| Formula | Space group | Method | Result |
|---|---|---|---|
| ZnHg$_{2}$Cd$_{2}$Te$_{5}$ | Imm2 | PET-OMat-S (machine-learned potential) | compression modulus 35 GPa |
| ordered Mo$_{0.5}$W$_{0.5}$O$_{2}$ | Pc | PBE | ⟨d⟩ from the Mo site to its 7 NNs 2.098 Å |